{"formula": "HfPdNiGa", "sg": "F-43m", "xc": "r²SCAN+rVV10", "formation energy from the elements [eV per atom]": -0.62}
{"formula": "Pt2LiB", "sg": "P-3m1", "xc": "PBEsol", "formation energy from the elements [eV per atom]": -0.28}
{"formula": "TaNbCN", "sg": "Pmm2", "xc": "r²SCAN-L", "formation energy from the elements [eV per atom]": -0.80}
{"formula": "Mg4ZnCdO6", "sg": "C2/m", "xc": "r²SCAN+D3(BJ)", "formation energy from the elements [eV per atom]": -2.45}
{"formula": "ordered P2Se0.25S0.75", "sg": "P1", "xc": "vdW-DF3-opt1", "remark": "doubtful: it includes the strain energy of another functional's geometry", "formation energy from the elements [eV per atom]": -0.05}
{"formula": "PdIn2", "sg": "Fm-3m", "xc": "LDA", "formation energy from the elements [eV per atom]": -0.44}
{"formula": "Sr2Hf3O8", "sg": "C2/m", "xc": "PBEsol", "formation energy from the elements [eV per atom]": -3.40}
{"formula": "Ta4CO3", "sg": "Pm-3m", "xc": "PBEsol", "formation energy from the elements [eV per atom]": -0.99}
{"formula": "Sc4IrZn3", "sg": "P4/mmm", "xc": "PBEsol", "formation energy from the elements [eV per atom]": -0.56}
{"formula": "PtAu", "sg": "Pmmn", "xc": "SG4", "formation energy from the elements [eV per atom]": 0.06}
{"formula": "LaYGaZn", "sg": "F-43m", "xc": "OFR2", "formation energy from the elements [eV per atom]": -0.48}
{"formula": "Li2GaScO4", "sg": "P2/m", "xc": "LDA", "remark": "doubtful: it includes the strain energy of another functional's geometry", "formation energy from the elements [eV per atom]": -2.79}
{"formula": "K2Na2Cd4Bi3As", "sg": "I4mm", "xc": "LAK", "remark": "doubtful: it includes the strain energy of another functional's geometry", "formation energy from the elements [eV per atom]": -0.34}
{"formula": "HfNiSi", "sg": "P4/nmm", "xc": "LDA", "formation energy from the elements [eV per atom]": -0.93}
{"formula": "AgHg2LuSe2S2", "sg": "Cm", "xc": "PET-MAD-S 1.6 (machine-learned potential)", "formation energy from the elements [eV per atom]": -0.73}
{"formula": "Mg3Nb2O8", "sg": "C2/m", "xc": "MACE-MPA-0 (machine-learned potential)", "formation energy from the elements [eV per atom]": -2.81}
{"formula": "ScPt2In", "sg": "Fm-3m", "xc": "r2SCAN", "formation energy from the elements [eV per atom]": -1.01}
{"formula": "SrHfP2", "sg": "R-3m", "xc": "LDA", "formation energy from the elements [eV per atom]": -1.27}
{"formula": "Cd2Ge", "sg": "Fm-3m", "xc": "PET-MAD-S 1.6 (machine-learned potential)", "formation energy from the elements [eV per atom]": 0.11}
{"formula": "Pt3S4Se2", "sg": "P3m1", "xc": "r2SCAN", "remark": "doubtful: it includes the strain energy of another functional's geometry", "formation energy from the elements [eV per atom]": -0.45}
{"formula": "Rh2CuAl3", "sg": "P4/mmm", "xc": "optB88-vdW", "formation energy from the elements [eV per atom]": -0.78}
{"formula": "ordered Ta0.5Nb1.5Se", "sg": "P4mm", "xc": "TPSS", "remark": "doubtful: it includes the strain energy of another functional's geometry", "formation energy from the elements [eV per atom]": -0.54}
{"formula": "BaCdO2", "sg": "R-3m", "xc": "WC", "remark": "doubtful: it includes the strain energy of another functional's geometry", "formation energy from the elements [eV per atom]": -1.73}
{"formula": "zinc tin arsenide (ZnSnAs2)", "sg": "R3m", "xc": "PBEsol", "formation energy from the elements [eV per atom]": -0.12, "expt.": "ZnSnAs2 (I-42d): formation enthalpy -58.6 kJ/mol"}